DFT results

## trigonal CoAu<sub>2</sub>CuSn<sub>4</sub> (11-20) in P3m1, 8.2 Å thick film
r2SCAN results
surface energy σ: 1.0 J/m²

## Mo4C3 in R3m, (11-20) surface, 6.0 Å film
r2SCAN results
surface energy σ: 2.6 J/m²

## tetragonal BaPt<sub>2</sub>Al<sub>2</sub> (100) in P4/nmm, 11.1 Å thick film
HSE03+SOC results
remark: doubtful: it includes the strain energy of another functional's geometry
surface energy σ: 0.8 J/m²

## BaCoSi in P4/nmm, (100) surface, 9.7 Å film
MACE-MPA-0 (machine-learned potential) results
surface energy σ: 0.7 J/m²

## orthorhombic MgCoAs (010) in Pnma, 3.9 Å thick film
LDA results
remark: doubtful: it includes the strain energy of another functional's geometry
surface energy σ: 1.2 J/m²

## orthorhombic Y<sub>2</sub>AgSe (110) in Cmcm, 7.8 Å thick film
optPBE-vdW results
remark: doubtful: it includes the strain energy of another functional's geometry
surface energy σ: 1.2 J/m²

## rhombohedral ordered In<sub>0.25</sub>Al<sub>0.75</sub>Sb (11-20) in R3m, 4.4 Å thick film
N12 results
remark: doubtful: it includes the strain energy of another functional's geometry
surface energy σ: 0.4 J/m²

## orthorhombic MgZrN<sub>2</sub> (100) in Pnma, 9.6 Å thick film
r²SCAN+D3(BJ)-ATM results
surface energy σ: 1.7 J/m²

## hexagonal LaRhP (11-20) in P6<sub>3</sub>/mmc, 4.1 Å thick film
MS1 results
remark: doubtful: it includes the strain energy of another functional's geometry
surface energy σ: 1.3 J/m²

## CaNbBi2O8 in Cmmm, (010) surface, 7.1 Å film
r2SCAN results
surface energy σ: 0.5 J/m²

## WMoAl2N4 in P3m1, (11-20) surface, 4.5 Å film
PET-MAD-S 1.6 (machine-learned potential) results
surface energy σ: 1.9 J/m²

## monoclinic ScNbO<sub>4</sub> (100) in C2/m, 12.3 Å thick film
PBEsol results
surface energy σ: 1.0 J/m²

## tetragonal CaZr<sub>4</sub>Zn<sub>5</sub> (101) in P4/mmm, 9.9 Å thick film
HSEsol results
remark: doubtful: it includes the strain energy of another functional's geometry
surface energy σ: 1.8 J/m²

## orthorhombic Cd<sub>2</sub>ZnSeTe<sub>2</sub> (010) in Cmc2<sub>1</sub>, 7.6 Å thick film
r²SCAN+SOC results
remark: doubtful: it includes the strain energy of another functional's geometry
surface energy σ: 0.3 J/m²

## orthorhombic KSr<sub>2</sub>RuO<sub>5</sub> (100) in Immm, 7.7 Å thick film
r2SCAN results
remark: not the ground state
surface energy σ: 0.8 J/m²

## trigonal RbMgSbBr<sub>6</sub> (11-20) in P312, 7.1 Å thick film
PBEsol results
surface energy σ: 0.1 J/m²

## orthorhombic CdNiF<sub>4</sub> (100) in Cmmm, 10.4 Å thick film
PBEsol+U results
remark: doubtful: it includes the strain energy of another functional's geometry
surface energy σ: 0.6 J/m²

## monoclinic Hf<sub>2</sub>N<sub>2</sub>O (100) in C2/m, 11.1 Å thick film
MACE-MPA-0 (machine-learned potential) results
surface energy σ: 1.5 J/m²

## tetragonal V<sub>4</sub>Fe<sub>5</sub>Ga (110) in P4/mmm, 8.0 Å thick film
PBEsol results
surface energy σ: 2.5 J/m²

## orthorhombic Zr<sub>2</sub>Ru<sub>3</sub>PdSi<sub>3</sub> (010) in Amm2, 21.7 Å thick film
LDA results
remark: doubtful: it includes the strain energy of another functional's geometry
surface energy σ: 2.7 J/m²

## tetragonal Pd<sub>3</sub>Cu<sub>2</sub> (001) in P4/mmm, 9.0 Å thick film
EAM (force field) results
surface energy σ: 1.7 J/m²

## hexagonal VAl<sub>5</sub> (10-10) in P6<sub>3</sub>22, 8.4 Å thick film
PBEsol results
surface energy σ: 1.8 J/m²

## tetragonal Ti<sub>2</sub>NbCN<sub>2</sub> (110) in I4mm, 10.7 Å thick film
PET-OMat-S (machine-learned potential) results
surface energy σ: 1.1 J/m²

## YWB4 in Pbam, (010) surface, 11.6 Å film
MACE-MPA-0 (machine-learned potential) results
surface energy σ: 2.3 J/m²

## HfTiNi2 in P21/m, (100) surface, 14.2 Å film
SevenNet-l3i5 (machine-learned potential) results
surface energy σ: 1.5 J/m²

## RhNiCu2 in C2/m, (010) surface, 6.4 Å film
r2SCAN results
remark: doubtful
surface energy σ: 2.1 J/m²

## Nb4N5 in I4/m, (110) surface, 4.8 Å film
r²SCAN+SOC results
remark: doubtful: it includes the strain energy of another functional's geometry
surface energy σ: 2.3 J/m²

## Y2Ni2Cu3 in C2/m, (100) surface, 4.4 Å film
SevenNet-l3i5 (machine-learned potential) results
surface energy σ: 0.9 J/m²

## tetragonal Y<sub>3</sub>PdZn<sub>2</sub> (110) in P4/mmm, 9.9 Å thick film
MACE-MPA-0 (machine-learned potential) results
surface energy σ: 0.9 J/m²

## monoclinic Tl<sub>2</sub>Pb<sub>2</sub>Se<sub>3</sub> (110) in C2/m, 8.2 Å thick film
r²SCAN+SOC results
remark: doubtful: it includes the strain energy of another functional's geometry
surface energy σ: 0.2 J/m²

## tetragonal Ti<sub>2</sub>Fe (001) in I4/mmm, 9.4 Å thick film
r²SCAN+rVV10 results
remark: doubtful
surface energy σ: 1.9 J/m²

## monoclinic Ag<sub>2</sub>CdSiSeTe<sub>3</sub> (010) in Cm, 4.4 Å thick film
HISS+SOC results
remark: doubtful: it includes the strain energy of another functional's geometry
surface energy σ: 0.3 J/m²